hybrid DFT (HSE06) run on monoclinic Zr3TiMoC5 [Cm, No. 8], neutral Ti-on-Zr antisite defect (Ti_Zr) (site 3 of 3), supercell size: 30 atoms (remark: doubtful: the cells may differ in a second way, such as a distortion that only some of them made, so their differences needn't come from the stated change) finished: electronic DOS in a window of about ±0.4 eV centered on the Fermi energy = 0.142 states/eV per atom